Crystal  Case  Functional  Remark  H-Si internuclear distance across the new bond in the optimized product structure [angstrom]
otherwise clean Si(001)-2×1 with in-plane strain ε∥ = +3.0%  reaction SiH2* → SiH* + H* (decomposition of an adsorbed fragment; the group's H moves to a surface Si atom that is bonded to its site) bridging neighbouring atoms of two dimers in one row (Si and Si), slab model with a 2.51 nm² lateral cell  r²SCAN+rVV10  a bare dimer is flat rather than buckled in some state; a state with two lone dangling bonds may have a lower, spin-polarized form; on this stretched face a flat dimer may be lower; the reference surface isn't in its lowest form  1.49